{"formula": "O-site vacancy in amorphous quaternary In–Sn–Zn–O, In:Sn:Zn = 4:1:1", "xc": "HISS", "remark": "a learned potential made the glass; not checked against measurements", "std. dev. over sites of the lowest single-hop barrier for the vacancy to move, charge +2 [eV]": 0.42}